Computed values

MS1 predicts that Ni2Ti2Zr3Hf (#107) (remark: doubtful: it includes the strain energy of another functional's geometry) has a mixing energy relative to Hf2TiNi and Zr2TiNi in the P4/mmm structure of -0.028 meV/atom.

LDA gives the (110) surface of Ir8Hf (#139) (11.6 Å film) a DOS within ~0.2 eV of EF of 1.306 states/eV per atom.

PBEsol gives a (10-10) film of V2Nb4C3 (about 9 Å thick ({11-20} on the underlying hexagonal axes)) a workfunction of 3.47 eV.

SCAN+rVV10 gives the point defect V_Mg^0 in Ni2MgCa2 (#127) (30-atom cell) a DOS within ~0.4 eV of EF of 0.625 states/eV per atom.

r²SCAN+rVV10 predicts that the point defect Mo_i^0 in CoMoGe4 (#26) (24-atom cell) has a DOS within ~0.4 eV of EF of 0.372 states/eV per atom.

r²SCAN+D3(BJ)-ATM predicts that the (10-10) surface of Cu2Au3Zr3 (#189) (17.8 Å film) has a computed bandgap of 0.00 eV.

HSE06 predicts that the (110) surface of MgHg2SSe2 (Cmc21) (12.6 Å film) has an electron affinity of 4.29 eV.

HSE06 predicts that Zr2BTe (#194) has a DOS within ~0.4 eV of EF of 0.359 states/eV per atom.

PET-OMat-S (machine-learned potential) gives Fe substituting for W (site 2 of 2) in NbW2MoS8 (Pmm2) (1 in 4) (remark: doubtful: it includes the strain energy of another functional's geometry) a ΔE_sub of 2.46 eV.

r2SCAN gives Sn2MgO3 (#12) a mean separation ⟨d⟩ between tin and its 4 closest neighbors of 2.197 angstrom.

r²SCAN+SOC gives the (100) surface of VNb2HfC4 (#139) (8.9 Å film) a workfunction of 3.60 eV.

HISS predicts that the (11-20) surface of SnPbMgS3 (#156) (9.9 Å film) has an electron affinity of 3.39 eV.

r2SCAN gives Mn substituting for Ni in PtNiCu2 (I4/mmm) (1 in 8) (remark: doubtful) a DOS within ~0.4 eV of EF of 0.941 states/eV per atom, a degree of spin polarisation around EF of -14.90 %, a net spin magnetisation per cell of 5.682 Bohr magnetons and a maximum local spin moment of 4.022 Bohr magnetons.

r²SCAN+rVV10 predicts that Ni2PdB (#63) has a DOS within ~0.2 eV of EF of 0.605 states/eV per atom.

r2SCAN gives a neutral Mo vacancy in TaNbWMo (F-43m) (32-atom cell, from the pure elements) a formation enthalpy of 3.31 eV.

r2SCAN predicts that In6NPAs4 (#6) has a lattice constant a of 5.817 angstrom, a b-axis length of 4.158 angstrom and a cell parameter along the c axis of 12.63 angstrom.

r2SCAN gives the (100) surface of CrLi2NaO4 (#121) (10.0 Å film) a maximum local spin moment of 0.867 Bohr magnetons.

PBEsol gives a (010) film of Zn5Pd (about 12 Å thick, with In for the outermost Zn) a DOS within ~0.2 eV of EF of 0.285 states/eV per atom.

PBEsol gives K2Mg2AsBi (#99) an elastic stiffness coefficient c44 of 12.05 GPa, an isotropic Poisson ratio (VRH) of 0.229, an isotropic aggregate VP of 3.461 km/s, a transverse elastic wave velocity in the polycrystal of 2.052 km/s and a θD from the mean sound velocity of 218.6 K.

PBEsol predicts that InPt2Pd6 (#71) has a compression modulus of 208 GPa.

r2SCAN gives S substituting for Se (site 1 of 2) in La5AgSe8 (I-4) (1 in 16) a lattice constant a of 9.032 angstrom, a cell parameter along the c axis of 9.128 angstrom, a mean dopant–neighbour distance over the 9 closest atoms of 3.191 angstrom and a ΔV/V (per-atom volumes) of -0.376 %.

r2SCAN gives the (110) surface of La5NS4 (#139) (8.6 Å film) a DOS within ~0.2 eV of EF of 0.349 states/eV per atom.

HSE06 gives NbTaYLaO8 (#5) a mean separation ⟨d⟩ between lanthanum and its 8 closest neighbors of 2.472 angstrom and a mean separation ⟨d⟩ between yttrium and its 8 closest neighbors of 2.394 angstrom.

PET-OMat-S (machine-learned potential) predicts that Bi2IrZr6 (#189) has a volume of 22.9 Å3/atom.